Simulation summary

PdCu4In in F-43m by r2SCAN => phonon-limited resistivity at 300 K 14.9 μΩ cm
Au1 Ta1 in Pmmn, no. 59 by r2SCAN => phonon-limited resistivity at 300 K 23.1 μΩ cm